We ran one-shot HSE06 on r²SCAN+rVV10 orbitals and geometries on a slab model of the tetragonal HfO2 (100) surface (P42/nmc, free-standing, 10 cation layers) (pristine surface, indexed using lattice parameters 3.6, 3.6 and 5.2 Å) (remark: not checked against measurements; it may have no barrier to the lower form; only metastable; the k-mesh can miss a band edge) and found that its EA (bulk band edge, mean of both faces) is 1.56 eV.

When a free-standing (100) slab of monoclinic (P21/c) Hf0.5Zr0.5O2 with 6 cation layers (Hf/Zr alternating plane by plane, ε_xx = ε_yy = -3%, unpassivated) is calculated with one-shot HSE06 on r²SCAN+rVV10 orbitals and geometries (remark: not checked against measurements; the k-mesh can miss a band edge), the EA (bulk band edge, mean of both faces) is 2.67 eV.

When a free-standing (100) film of 6 cation layers cut from polar orthorhombic (Pca21) ZrO2 (polar axis c, with 1 × (O replaced by NH) on each face per 26 Å² cell) is calculated with one-shot HSE06 on r²SCAN+rVV10 orbitals and geometries (remark: not checked against measurements; sensitive to the arrangement of H; the k-mesh can miss a band edge), the EA (bulk band edge, mean of both faces) is 1.90 eV.

When a free-standing (100) film of 6 cation layers cut from brookite (Pbca) TiO2 (indexed on a 9.2 × 5.4 × 5.1 Å cell, in-plane lattice relaxed, with areas as cut, bare) is calculated with r²SCAN+rVV10 (remark: not checked against measurements; the k-mesh can miss a band edge), the EA (bulk band edge, mean of both faces) is 5.38 eV.

We ran one-shot HSE06 on r²SCAN+rVV10 orbitals and geometries on an unsupported 6-cation-layer slab model of the rutile (P42/mnm) SnO2 (101) surface (exchange of one O for 2 F on both faces, 1 per face per 27 Å² cell) (remark: not checked against measurements; a one-shot gap may be too wide; the k-mesh can miss a band edge) and found that its mean electron affinity of the two faces is 7.00 eV and its calculated energy band gap (counting any surface states) is 2.99 eV.